DFT results

rhombohedral tungsten molybdenum sulfide W4MoS10 in R3m, point defect I_S (site 5 of 10), 1 out of 30 | HSE06+D3(BJ) (remark: doubtful: it includes the strain energy of another functional's geometry) | ΔE_sub 2.25 eV